First-principles data

TiN(100)-supported Pt_6 cluster (bare support), most stable cluster geometry obtained, surface reaction not included / RPBE (remark: the same calculation in r2SCAN+rVV10 missed its lab check; a larger cell may hold a lower, longer shape) / binding energy per atom against isolated adatoms (positive if bound) 0.68 eV / energy to detach one atom as an isolated adatom 1.19 eV / energy per atom relative to the bulk metal 0.72 eV / binding energy per atom against free atoms (positive if bound) 4.11 eV / energy to split into adsorbed clusters of 4 and 2 atoms 1.50 eV / energy to split into adsorbed clusters of 3 and 3 atoms 1.03 eV
a 3-atom Re cluster on Si(111), with one H on each top Si atom, lowest form found, including any reaction with the surface / rev-vdW-DF2 (remark: the same calculation in r2SCAN+rVV10 missed its lab check; it reacts with the surface, and a lower structure may well be missing) / binding energy per atom against isolated adatoms (positive if bound) 0.76 eV / energy per atom relative to the bulk metal 2.69 eV / binding energy per atom against free atoms (positive if bound) 5.39 eV